First-principles data

r²SCAN+rVV10 run on 3C-SiC(001)-2x1, H-covered except at the site, reaction NH2* → NH* + H* (decomposition of an adsorbed fragment; the group's H moves to a surface Si atom that is bonded to its site) at the two atoms of one dimer (Si-NH2 and bare Si), 1.52 nm² cell (remark: other bonds change too; the reference surface relaxed to a lower form) finished: new H-Si bond length in the product = 1.52 Å